DFT results

Crystal; Symmetry; System; Theory; Remark; Result
thallium hexachlorostannate; Fm-3m; -; WC; -; electron effective mass 0.42 m_0
ScCr2AlO6; R3; -; PBEsol; without LO-TO splitting; ω_max(Γ) 652 cm⁻¹
Cu2CrSe4; C2; -; r2SCAN+rVV10; -; net spin moment 0.03 μ_B/atom
PdSiTe; Pca21; +2% biaxial strain in the (100) plane; SevenNet-l3i5 (machine-learned potential); -; "elastic strain energy 3.820 meV/atom; avg. in-plane stress (+ = tension) 1.413 GPa"